{"formula": "N_O defect in amorphous InGaZnO4", "case": "where the host O had one 1.83 Å bond to Ga and three bonds to In of 2.11, 2.18 and 2.27 Å", "xc": "HISS", "remark": "a learned potential made the glass; not checked against measurements, and a related check on crystals missed; one site in one model", "transition level ε(+/-) measured down from the CBM [eV]": 1.39, "transition level ε(+/-) measured from the VBM [eV]": 2.00}